DFT results

AuPO₄ (space group I4̄) | WC (remark: doubtful: it includes the strain energy of another functional's geometry) | ΔH_f: -1.19 eV/atom
MgGaTlSe₂Te₂ (space group C2), +4.5% shear, axes [001] and [010] | PBEsol (remark: without LO-TO splitting) | ω_max(Γ): 257 cm-1
La₂InSi (space group P4/mmm), with the lattice vectors of La₂InGa | r2SCAN+D3(BJ) | mean density of states in a window of roughly ±0.2 eV centred on E_F: 0.788 states/eV per atom
CaFeOSe (space group P21) | PBEsol+DMFT | largest long-lived d-shell local moment in the paramagnetic state: 3.777 μ_B | max. instantaneous d moment: 3.809 μ_B
ErZrTi₂P₂ (space group I4mm) | PBEsol | atomic volume: 16.9 Å³/atom
chalcopyrite CdGeP₂ (space group I4̄2d) | PBEsol | ΔH_f: -0.10 eV/atom; vs measured: formation enthalpy -97.2 kJ/mol
In₂ZnHfN₄ (space group Pm) | SCAN+rVV10 | CBM effective mass: 0.19 m_e
Cu₃Sn (space group Pm3̄m) | rev-vdW-DF2 | ΔH_f: 0.04 eV/atom; vs measured: Cu3Sn (phase not stated): formation enthalpy -30.1 kJ/mol
MgZnCd₂S₃Se (space group Cm) | PET-OMAD-S (machine-learned potential) | VRH shear modulus G: 18.86 GPa | VRH Young's modulus: 51.15 GPa | highest Γ-point phonon frequency of the simulation cell: 344.3 cm-1 | alloy formation enthalpy from the Cm parent compounds MgCd₃S₃Se and MgZn₃S₃Se: 0.586 meV/atom | VRH Poisson's ratio: 0.356 | aggregate compressional wave velocity V_P: 4.422 km/s
ScBiSe₃ (space group P2₁/m) | PET-OMAD-S (machine-learned potential) | atomic volume: 26.7 Å³/atom
ZrPd₅As (space group P4/mmm) | r2SCAN+rVV10 | ΔH_f: -0.67 eV/atom
full-Heusler MnCo₂Ge, +0.8% [111] uniaxial strain | r2SCAN | mean density of states in a window of roughly ±0.2 eV centred on E_F: 0.325 states/eV per atom | mean Fermi speed: 5.332 10⁵ m/s | near-E_F spin polarization: 76.85 % | largest on-site spin moment: 3.253 μ_B | strain energy per atom: 0.792 meV/atom | uniaxial stress (+ tensile, − compressive): 2.708 GPa; vs measured: unstrained MnCo2Ge (Fm-3m): ordered moment 3.61 μB (for Mn, spin moment, neutron scattering)
In₃AlP₃As (space group Cm), with the lattice vectors of In₃AlP₃Sb | PET-OMat-S+D3(BJ) (machine-learned potential) | lowest zone-center optical phonon frequency (negative if imaginary): 49.93 cm-1
Mg6AlGa (space group P4/mmm), on the lattice of Mg6AlSn | r2SCAN | mean density of states in a window of roughly ±0.2 eV centred on E_F: 0.405 states/eV per atom
ZnPt (space group Pm3̄m) | PBEsol | mean density of states in a window of roughly ±0.2 eV centred on E_F: 0.460 states/eV per atom
MoTaN (space group P4/nmm), with the lattice vectors of ZrTaN | WC | mean density of states in a window of roughly ±0.2 eV centred on E_F: 0.654 states/eV per atom
BaMgCu₂P₂ (space group P3̄m1), +0.5% (112̄0) biaxial strain | r2SCAN+SOC | mean density of states in a window of roughly ±0.2 eV centred on E_F: 0.085 states/eV per atom
Ir2MnAl (space group P4/mmm) | PBEsol | ΔH_f: -0.48 eV/atom
YTlSe₂ (space group R3̄m) | r2SCAN | atomic volume: 29.1 Å³/atom
PdAlSb (space group F4̄3m) | PBEsol | bulk modulus: 109 GPa
BaScSi (space group P4/nmm) | r2SCAN | atomic volume: 29.2 Å³/atom
MoRh₃Ga₂ (space group P4/mmm) | HSEsol | mean density of states in a window of roughly ±0.2 eV centred on E_F: 0.276 states/eV per atom | VRH shear modulus G: 132.8 GPa | VRH Young's modulus: 341.6 GPa | second-order elastic constant C11: 469.2 GPa | second-order elastic constant C12: 137.7 GPa | second-order elastic constant C13: 202.1 GPa
Mg₂SSe (space group I4̄2d), -3% (001) biaxial strain | PBEsol | strain energy per atom: 6.692 meV/atom | half-trace of the in-plane stress tensor (compression negative): -1.525 GPa
K₃H₂F (space group P3̄m1) | SevenNet-0 (machine-learned potential) | atomic volume: 21.8 Å³/atom
Pt (space group I4/mmm) | vdW-DF3-opt1 | ab-plane ρ × λ: 4.074 10⁻¹⁶ Ω m² | (ρλ)_c: 3.409 10⁻¹⁶ Ω m² | structural energy difference ΔE relative to the fcc phase: 7.42 meV/atom
RbAlSbH (space group P3m1) | PET-OMat-S (machine-learned potential) | highest Γ-point phonon frequency of the simulation cell: 1556 cm-1
Ti₂TaAl₅ (space group Pmmm) | SCAN | ΔH_f: -0.41 eV/atom
AgAlSiS₄ (space group I4̄), (001) biaxial strain, ε_∥ = +1%, ε_⊥ = 0 | LDA | strain energy per atom: 1.177 meV/atom | half-trace of the in-plane stress tensor (compression negative): 0.896 GPa
Ti3WAl4 (space group C2) | BEEF-vdW | ΔH_f: -0.25 eV/atom
SrHgSi (space group P6₃/mmc), +2.4% [0001] uniaxial strain | PBEsol (remark: doubtful: the k-mesh, or the interpolation on it, may be too coarse) | uniaxial stress (+ tensile, − compressive): 0.963 GPa
Sc4TiO8 (space group C2/m), +1.5% biaxial strain in the (010) plane, other dimensions held | HSE06 | theoretical E_g (direct): 4.618 eV | strain energy per atom: 5.204 meV/atom | half-trace of the in-plane stress tensor (compression negative): 4.427 GPa
MgLu₂GeO₆ (space group R3), +1.2% (0001) biaxial strain | r2SCAN | perpendicular strain ε_⊥ along the (0001) normal: -1.003 %